DFT results

α-arsenic tritelluride (C2/m, no. 12), Mg replacing As, 4i, frac. coords. 0.29 0 0.86, growth conditions minimizing the defect's E_form / r2SCAN+rVV10 with HSE06 band edges / defect formation energy E^f for a mid-gap Fermi level 0.39 eV